Computed values

r2SCAN gives MnO6PdPt in P-31c, no. 163 a magnitude of the Mn spin magnetic moment with spin-orbit coupling of 2.45 μ_B.

r2SCAN gives CrMn3Sc2 in P63/mmc, no. 194 an avg. Bader charge (Sc) of 1.42 e, an avg. Bader charge (Cr) of -0.54 e and an avg. Bader charge (Mn) of -0.77 e.

r2SCAN+U+rVV10 gives CuMn2O6 in P-31m, no. 162 a Fermi-level DOS projected onto Cu 3d orbitals (per eV per Cu atom) of 0.089, a Fermi-level DOS projected onto Mn 3d orbitals (per eV per Mn atom) of 0.10 and a Fermi-level DOS projected onto O 2p orbitals (per eV per O atom) of 0.25.

r2SCAN gives LaGa5 in I4/mmm a 450 nm reflectance of 60 %, a 550 nm reflectance of 60 %, a 633 nm reflectance of 63 % and a 650 nm reflectance of 63 %.

r2SCAN predicts that La2Pd3Zn4Al in P-4m2 has an avg. Bader charge (La) of 1.56 e, an avg. Bader charge (Pd) of -1.05 e, an avg. Bader charge (Zn) of -0.20 e and an avg. Bader charge (Al) of 0.84 e.

r2SCAN gives ordered LaCu2Sn0.5Ge1.5 in P-4m2, no. 115 a n(Ge 4p) per atom summed over filled states of 3.2 and an occupied Ge 4p band centre relative to E_F of -2.89 eV.

r2SCAN gives Sm3Ga5O12 in Ia-3d an energy spacing of the two uppermost valence bands of 0.00 eV.

r2SCAN+rVV10 shifted to the HSE06 gap gives CH5FO4PSc in P212121, no. 19 a refractive index n along [100] at λ = 589 nm of 1.60, an index of refraction along b at a wavelength of 589 nm of 1.60 and a n (E ∥ c, λ = 589 nm) of 1.61.

r2SCAN gives Ca2CuIr2 in Immm, no. 71 an absorptive part of the interband relative permittivity at 0.5 eV of 34, an absorptive part of the interband relative permittivity at 0.75 eV of 27, an absorptive part of the interband relative permittivity at 1 eV of 20, an absorptive part of the interband relative permittivity at 1.25 eV of 24, an absorptive part of the interband relative permittivity at 1.5 eV of 18 and an absorptive part of the interband relative permittivity at 2 eV of 9.1.

r2SCAN predicts that As2CaRhRu in I-4m2, no. 119 (remark: metallic, and in good metals electrons carry most of the heat) has a Wiedemann–Franz estimate of the electron thermal conductivity in PBEsol at 300 K of 21 W m-1 K-1, a B/G ratio of 2.43, a longitudinal acoustic velocity of 4.15 km s⁻¹, a v_t of 2.14 km s⁻¹, a Debye-averaged speed of sound of 2.40 km s⁻¹, a θ_D of 270 K and a minimum lattice thermal conductivity of 0.67 W m-1 K-1.

r2SCAN predicts that FeGaZr in Imma, no. 74 has a DOS(E_F) of 0.59 per eV per atom.

r2SCAN+rVV10 predicts that CIY in C2/m, no. 12 has an average Bader volume per Y atom of 14.9 Å^3, an average Bader volume per C atom of 14.9 Å^3 and an average Bader volume per I atom of 43.7 Å^3.